First-principles data

| compound | space group | functional | result |
|---|---|---|---|
| Ca3PN | #167 | a symmetry test for piezoelectricity | abs(d33) 0.0 pC/N; max. k_t² 0.0 %; maximum longitudinal piezoelectric strain coefficient d 0.0 pC/N; maximum longitudinal piezoelectric stress coefficient 0.00 C/m²; highest longitudinal piezoelectric g coefficient 0 mV m/N; dh 0.0 pC/N |
| Rb2PtAs2 | #63 | r2SCAN, of the electrons alone, at long wavelengths | Δn 0.765; refractive index n 2.720 |
| BaAgCuGeSe4 | #82 | r2SCAN meta-GGA | volume 26 Å³/atom |
| Sc2PCl2 | P-3m1 | r2SCAN+rVV10 | monolayer ionization potential 4.26 eV; vacuum potential step across an isolated monolayer 0.00 eV; computed band gap increase from bulk to freestanding monolayer 0.00 eV; total magnetic moment per area of an isolated single layer 0 μB per nm²; energy per unit area required to peel a layer from the bulk 14.1 meV Å⁻² |
| Pd2In3 | P-3m1 | r2SCAN+rVV10 | density 9.41 g/cm³; decomposition energy (negative if stable) -36 meV atom⁻¹; cohesive energy Ec 3.92 eV/atom; total DOS at the Fermi energy 0.26 per eV per atom |
| Hf2IrSi2 | #127 | linear response in r2SCAN | electron-phonon coupling constant λ (r2SCAN) 0.35 |
| CsLi3Cl4 | #119 | r2SCAN meta-GGA | ε∞ 2.52; lowest zone-centre optical mode frequency 58 cm^-1; ω_max(Γ) with LO–TO splitting 415 cm^-1; mean infrared-active phonon frequency 120 cm^-1 |
| MgPd6BBi | F-43m | a learned potential, quasi-harmonic to first order, on a structure that the potential relaxed and DFT didn't | mean linear thermal expansivity at 300 K calculated with a machine-learned force field (MLFF) 12.1 ppm/°C; mean linear thermal expansion coefficient from 300 to 1000 K predicted by a machine-learning potential 12.7 ppm/°C; thermodynamic Grüneisen parameter at 300 K computed with a machine-learned interatomic potential 2.16; thermal pressure coefficient αK_T at 300 K (MLIP) 5.48 MPa/K; a-axis CTE at 300 K (MLIP) 12.1 ppm/°C; αb (300 K, MLIP) 12.1 ppm/°C |